First-principles data

B2 AuSc, dilute Ir impurity / DFT (r2SCAN) (remark: it replaces Au) / enthalpy of solution at saturation: 0.13 eV / volume change: -5.7 Å³ per solute atom
Sc$_{4}$SeS$_{2}$ (R$\bar{3}$m, #166), dilute Al impurity / DFT (r2SCAN) (remark: it replaces Se) / enthalpy of solution at saturation: 1.16 eV / volume change: 3.4 Å³ per solute atom
alpha-yttrium dicarbide, dilute oxygen replacing carbon / DFT (r2SCAN) / enthalpy of solution at saturation: 3.24 eV / volume change: -0.3 Å³ per solute atom / strongest impurity–vacancy binding energy (vacancy on a neighbouring site): 3.04 eV
zirconium disilicide (ZrSi$_{2}$) (Cmcm, #63), dilute V impurity / DFT (r2SCAN) (remark: it replaces Zr) / enthalpy of solution at saturation: 1.40 eV / volume change: -8.7 Å³ per solute atom / magnetic moment of the solute atom: 0.8 μ_B